Formula & Symmetry & System & Functional & Remark & Result \\
\hline
β-Ga$_{2}$O$_{3}$(010) slab with a fluorinated surface holding 11.6 F per nm² & - & top Ga atom (originally bonded to 3 F and 2 O) carrying 2 CH3CN, periodic surface cell, 1.37 nm² in area & r2SCAN+rVV10 & a state may be metastable; the surface is metastable, as it has a lower form & Ga Bader charge 2.09 e; Q$_{Bader}$(ligands, total) 0.25 e; outward displacement of the Ga atom 0.21 Å; shortest gallium–surface bond length 1.84 Å; number of remaining Ga–surface bonds 4 \\
a-InGaZnO$_{4}$ (cooling rate 3 K/ps) & - & O atom (bonded to 3 Ga; 3.08 Å from the defect) at an O vacancy holding one H (charge +1; as H on metal; the missing O was bonded to 2 In and 1 Zn; nearest metals Zn at 1.8 Å, In at 2.1 Å, In at 2.1 Å, Ga at 3.3 Å and Zn at 3.5 Å) & LAK on r2SCAN geometries & such values missed their lab check; a learned potential made the glass & NQCC C_Q for ¹⁷O 4.53 MHz \\
the aqueous cleavage of the Si-O bond of Si(CH3)-O at a corner of the cage Si4O6, whose other corners bear H (a cluster model of a low-k organosilicate) by acid hydrolysis with H3O⁺ & - & 3 further explicit waters, etchant at 1 mol/L, direct path with no adduct & ωB97M-V/C-PCM//B3LYP-D4 & this method missed its lab check; the change with temperature is unreliable; probably too high, as the hydronium must stay beside the bond & log10 k (Eyring, per bond, k in s⁻¹, 80 °C, 1 M etchant) -0.4; log10 k (Eyring, per bond, k in s⁻¹, 160 °C, 1 M etchant) 0.5 \\
AbA–BcB–CaC–BcB stacking configuration of 4-layer WSe$_{2}$ & - & sites labeled bottom to top, uppercase for anions and lowercase for cations & DFT-LDA & not checked against measurements & interlayer spacing between layers 1 and 2 from the bottom (nearest atomic planes) 3.079 Å; interlayer spacing between layers 2 and 3 from the bottom (nearest atomic planes) 3.086 Å; interlayer spacing between layers 3 and 4 from the bottom (nearest atomic planes) 3.079 Å \\
aqueous deprotonation with ligand loss [Ru(C$_{4}$H$_{4}$O$_{6}$)(H$_{2}$O)$_{4}$]⁺ → [Ru(C$_{4}$H$_{3}$O$_{6}$)(H$_{2}$O)$_{3}$] + H$_{2}$O + H⁺ & - & ligand, in any protonation state: L-tartrate & ωB97M-V/SMD//B3LYP-D4 with 12 explicit outer waters & this method missed its lab check; the method's mean absolute error on like measurements is 1.6 log units & acid dissociation exponent at 25 °C 3.6; standard reaction Gibbs energy at 25 °C 20.3 kJ/mol \\
gas-phase reaction Al(tBu)3 + HF → Al(tBu)2F + isobutane & - & - & PBE0-D3(BJ) & - & modulus of the imaginary harmonic frequency of the transition structure 284 1/cm; breaking F-H bond length in the transition state 1.006 Å; breaking Al-C bond length in the transition state 2.098 Å; C-H distance of the forming bond at the TS 1.728 Å; Al-F distance of the forming bond at the TS 2.045 Å \\
subsurface H interstitial in Mo(110) & - & H adlayer at 10.7 at./nm² (6 at./cell), most weakly held atom buried at its energetically preferred site no more than 2.15 Å down, rest of the layer still on the surface & rev-vdW-DF2 & - & H height above the topmost atoms of the clean surface -0.38 Å; closest hydrogen–molybdenum contact distance 1.84 Å; distance from the H atom to its nearest H neighbor 2.05 Å; distance from H to its nearest H neighbor in the adlayer 2.05 Å; net Bader charge of H -0.47 e \\
SiI4 adsorbed on Si-terminated ZrSi2(021) (axes c < a < b) & - & - & detailed balance with unit sticking on rev-vdW-DF2 & this method missed its lab check on binding energies; some starts fell apart, so it may be short-lived & desorption rate constant at 200 °C, log10(k/s⁻¹) 0.0; desorption rate constant at 300 °C, log10(k/s⁻¹) 2.9; desorption rate constant at 400 °C, log10(k/s⁻¹) 4.9 \\
Fe & Im-3m & cleavage through a sheet of Ge on Fe sites in the (110) plane, 4.55 Ge per nm² or 1 per 4 primitive cells of the plane, neutral cell, cut between atomic planes 1.97 Å apart & r2SCAN+rVV10 on rescaled PBEsol geometries & not checked against measurements & change in the work of rigid separation from the pure host value, per germanium atom -0.92 eV; maximum traction under rigid separation (estimated at the PBEsol peak-traction opening) 32.6 GPa; peak traction change Δσ$_{max}$/σ$_{max}$,0 relative to the pure crystal (estimated at the PBEsol peak opening) -6.7 % \\
bare Cu2O(111) & - & ordered monolayer of the phosphonic acid C11H26NO3P (R-PO(OH)2 → RPO3H* + H*, R = 11-aminoundecyl, H* on a surface anion), 3.23 molecules per nm², 1 per cell & optB88-vdW on rev-vdW-DF2 geometries & not checked against measurements; a non-stoichiometric surface may be more stable; includes a rearrangement of the surface & grafting energy per molecule from the vapour onto the ungrafted surface (favourable when negative) -3.58 eV \\
Gd-doped polar orthorhombic ZrO$_{2}$ (Pca2₁) with Gd on 6.25% of cation sites and charge-compensating vacancies on 1.56% of O sites & - & epitaxial constraint: polar phase (001), biaxial strain +1%, orientation of lowest energy for this phase, 1 SQS, Zr$_{30}$Gd$_{2}$O$_{63}$ & r2SCAN+rVV10 & - & cell volume divided by the number of cation sites 34.67 Å3; mean biaxial stress (tension positive) 2.2 GPa \\
gas-phase dissociative electron attachment e⁻ + nHexNH2 → NH2CH2CH2CH2CH2⁻ + C2H5 & - & parent molecule: hexylamine & ωB97M-V//ωB97X-D3(BJ) & not checked against measurements & thermochemical onset at 0 K 3.49 eV \\